dissociation of adsorbed CHCHCCHCH into adsorbed CHCHCCHC and H on Ir(100) / rev-vdW-DF2 (remark: this method missed its lab check) / activation energy from the adsorbed reactant 1.20 eV
CH3OH* → CH2OH* + H* on Ru(0001) with 1.9 chd per nm², 1.59 nm² cell, chd: 1,3-cyclohexadiene / RPBE//rev-vdW-DF2 (remark: the reactant is unbound in this method, so this means little) / activation energy from the adsorbed reactant 1.01 eV